Computed values

When tris(cyclopentadienyl)lanthanum adsorbed on a full inhibitor layer of aniline (bound by aniline → C6H6N* + ½ H2; 2.7 per nm²) on W (110), bare (1.48 nm² supercell) is calculated with r2SCAN+rVV10 (remark: not checked against measurements), the molecular adsorption energy (negative if bound) is -1.23 eV. We ran ωB97M-V//r2SCAN+rVV10 on the reaction Co(C5H5)* + H2 → CoH* + CpH on amorphous Si3N4 with 4.3 NH2 and 4.3 NH per nm², carrying the product of N-H* + CoCp2 → N-Co(C5H5)* + CpH (1.16 nm² cell) (remark: not checked against measurements; its edge-sharing tetrahedra may be unusually reactive; one patch of a glass that a learned potential made; the precursor's own reaction is doubtful; the reference surface relaxed to a lower form; the slab has a lower form) and found that its transition-state energy (relative to the separated reactants) is 0.69 eV, its reaction energy (from the separated reactants to the adsorbed products) is 0.51 eV, its reaction energy (from the separated reactants to the separated products) is 1.41 eV, its reaction energy (from the separated reactants to the separated products, with the surface annealed) is 0.77 eV and its desorption energy of the gaseous product is 0.90 eV. We ran r2SCAN+rVV10 on the reaction C4H7O* + H2 → butanal + H* at a full inhibitor layer of butanal (bound by butanal → C4H7O* + ½ H2; 5.6 per nm²) on TiN (100), bare (1.78 nm² supercell) and found that its H-C distance at the transition state (a bond that the reaction forms) is 1.37 Å, its H-H distance at the transition state (a bond that the reaction breaks) is 1.04 Å, its C-Ti distance at the transition state (a bond that the reaction breaks, shorter of two) is 3.01 Å, its C-Ti distance at the transition state (a bond that the reaction breaks, longer of two) is 3.65 Å, its O-Ti distance at the transition state (a bond that the reaction breaks) is 2.02 Å and its lower bound on the transition state's imaginary frequency is 953 cm-1. We ran transition-state theory on r2SCAN+rVV10 on the reaction [C2H6N]* + MoO2Cl2 → Cl* + [C2H6N]MoO2Cl at a full inhibitor layer of (dimethylamino)trimethylsilane (bound by SiMe3(NMe2) + F* → C2H6N* + SiC3H9F; 2.5 per nm²), less one molecule per cell, on amorphous HfO2 with 6.7 F per nm² (1.19 nm² cell, gas at 10 Pa) (remark: not checked against measurements; one patch of a glass that a learned potential made; the slab has a lower form; with estimated vibrations) and found that its log10 of the prefactor of the reaction from the adsorbed state in s⁻¹ (400 °C) is 13.2 and its log10 of the rate constant of the reaction from the adsorbed state in s⁻¹ (400 °C) is -3.5. We ran rev-vdW-DF2//r2SCAN+rVV10 on the reaction Ru(EtCp)2 → C14H17Ru* + H* (by C-H scission; Ru(EtCp)2 = bis(ethylcyclopentadienyl)ruthenium) at a full inhibitor layer of butanethiol (bound by BuSH → C4H9S* + ½ H2; 5.9 per nm²) on Cu (100), bare (1.01 nm² supercell) (remark: not checked against measurements; a surface atom is drawn up, over an unknown barrier; crowded by its periodic images; from a constrained structure, not a true saddle; its electronic state is in doubt) and found that its activation barrier (from the adsorbed state) is 4.45 eV. When the reaction MoO2Cl2 → MoOCl2* + O* at a full inhibitor layer of butylphosphonic acid (bound by BuPO3H2 → PC4H10O3* + ½ H2; 5.4 per nm²) on Co (0001), bare (A = 1.47 nm², P = 10 Pa) is calculated with transition-state theory on rev-vdW-DF2//r2SCAN+rVV10 (remark: not checked against measurements; a higher saddle may lie on the way; an unconfirmed saddle; the inhibitors move aside, over an unknown barrier; the product can fall back, so it assumes a further step that takes 1 s; the top may be a constrained point on the way into the layer; with estimated vibrations), the log10 of the net rate per site in s⁻¹, ignoring competing reactions (250 °C) is -40.1, the log10 of the net rate per site in s⁻¹, ignoring competing reactions (400 °C) is -31.2 and the log10 of the net rate per site in s⁻¹, ignoring competing reactions (550 °C) is -25.7. When hydridodimethylaluminium adsorbed on a full inhibitor layer of (dimethylamino)trimethylsilane (bound by SiMe3(NMe2) + H* → SiC3H9* + C2H7N; 2.8 per nm²), less one molecule per cell, on amorphous SiO2 surface with an OH density of 4.1 nm⁻² (1.45 nm² supercell) is calculated with r2SCAN+rVV10 (remark: not checked against measurements; one patch of a glass that a learned potential made; the slab has a lower form), the molecular adsorption energy (negative if bound) is -0.99 eV. When H2 adsorbed on a full inhibitor layer of butylphosphonic acid (bound by BuPO3H2 + OH* → PC4H10O3* + H2O; 3.4 per nm²) on amorphous MoO3 with 4.1 OH per nm² (a model of molybdenum's native oxide) (1.46 nm² cell, gas at 10 Pa) is calculated with transition-state theory on rev-vdW-DF2//r2SCAN+rVV10 (remark: r2SCAN+rVV10 missed its lab check on layers' densities and losses; one patch of a glass that a learned potential made; the reference surface relaxed to a lower form), the log10 of the equilibrium fractional coverage by the intact molecule, ignoring reactions (250 °C) is -7.6.